tetragonal Zn2PbGeP4 [I-4]
functional: PBE0
mixing enthalpy with respect to I-42d ZnGeP2 and I-42d ZnPbP2: 10.56 meV/atom